compound	space group	case	functional	computed smallest direct gap [eV]
Sn2Ge5Si5	P1	+1.5% shear strain between [010] and [001]	DFT-r2SCAN	0.259
ZrSn3S8	-	atomically thin sheet	GLLB-SC	2.255